Na2MoBr6 (R-3) by PBEsol+SOC -> total magnetic moment per atom 0.22 μB/atom